Calculated properties

We ran r2SCAN on a Ga atom (neighbours O at 1.89, 1.95, 1.97 and 1.98 Å; H at 1.65 Å; nearest metal Ga at 3.10 Å; 1.65 Å from the defect) at an O vacancy holding one H (charge +1; as H on metal; the missing O was bonded to 1 In and 2 Ga; nearest metals In at 1.6 Å, Ga at 1.9 Å, Ga at 3.2 Å, In at 3.2 Å and Ga at 3.3 Å) in amorphous ternary oxide containing indium and gallium in a mole ratio of 2 to 1 (remark: such values missed their lab check; a learned potential made the glass; includes a lasting rearrangement of the glass; the sign means little, as η is near 1) and found that its quadrupole coupling C_Q of ⁷¹Ga is 9.7 MHz and its field-gradient asymmetry η is 0.92.